Computed values

| formula | space group | functional | bulk modulus [GPa] |
|---|---|---|---|
| ordered CdS0.5Se0.25Te0.25 | No. 121 | SevenNet-l3i5 (machine-learned potential) | 47 |